DFT results

xenotime TbPO4, neutral missing Tb atom (v_{Tb})
functional: r2SCAN with the RPA's correction
Tb vacancy formation energy with RPA correction: 17.82 eV